ωB97X-D3(BJ) gives gaseous CF3CF=CHF (name: (Z)-1,2,3,3,3-pentafluoropropene) a C-F bond length (min.) of 1.330 angstrom, a longest C–F bond length of 1.340 angstrom, a C-H bond distance of 1.081 angstrom, a shortest C–C bond of 1.322 angstrom and a C-C bond length (max.) of 1.504 angstrom.
ωB97X-D3(BJ) predicts that gaseous C2F5COF⁺ (doublet, cation of: pentafluoropropionyl fluoride) has a C-F bond length (min.) of 1.264 angstrom, a longest C–F bond length of 1.312 angstrom, a shortest C–C bond of 1.598 angstrom, a C-C bond length (max.) of 1.873 angstrom and a C-O bond distance of 1.158 angstrom.